Computed values

crystal	system	functional	remark	¹¹⁵In NMR quadrupolar coupling parameter C_Q [MHz]
a-InZnO (In:Zn = 5:1)	In atom (bonded to 5 O; to 6 O without the defect; 3.20 Å from the defect) at interstitial H (charge -1; as a hydroxyl; nearest metals Zn at 2.4 Å, In at 2.6 Å, In at 2.9 Å, In at 3.0 Å and In at 3.0 Å)	LAK on r2SCAN geometries	such values missed their lab check, which had only other elements; a learned potential made the glass; the structure isn't a minimum in HSE06; it may ionize in a larger cell; metals trap two of the electrons, and in HSE06 such forms are almost never as stable as charge +1; includes a lasting rearrangement of the glass	193
a-InGaO (In:Ga = 2:1)	In atom (bonded to 7 O; 3.80 Å from the defect) at an O vacancy holding one H (charge -1; as H on metal; the missing O was bonded to 1 In and 2 Ga; nearest metals Ga at 1.7 Å, Ga at 1.9 Å, In at 1.9 Å, In at 3.2 Å and In at 3.3 Å)	LAK on r2SCAN geometries	such values missed their lab check, which had only other elements; a learned potential made the glass; it may ionize in a larger cell; metals trap two of the electrons, and in HSE06 such forms are almost never as stable as charge +1	153